{"formula": "Sr₃Al₄", "sg": "Cmcm", "xc": "r2SCAN", "absorption of a small sphere in water (400 to 700 nm) [μm²/μm³]": 23, "absorption of a small sphere in water (700 to 1350 nm) [μm²/μm³]": 5.6}
{"formula": "K₂U₃SnS₈", "sg": "R3m", "xc": "r²SCAN+rVV10", "site moments (U) [μB]": 1.89}